First-principles data

We ran DFT-r2SCAN on Li₁₂PuN₆ (R3̄) and found that its m* of holes parallel to the (001) plane is 49 m_e and its m_h* along c is 23 m_e.

When TmAuSn (F4̄3m) is calculated with DFT-r2SCAN, the elastic tensor component C11 is 150 GPa, the elastic tensor component C12 is 67.0 GPa and the elastic tensor component C44 is 56.2 GPa.

We ran DFT-r2SCAN on ZrSiAs2 (Pm) and found that its enthalpy of formation is -0.71 eV/atom.

When SrRhO₂ (Cmcm) is calculated with DFT-r2SCAN, the Im ε_inter at ħω = 3 eV is 1.8 and the Im ε_inter at ħω = 5 eV is 3.3.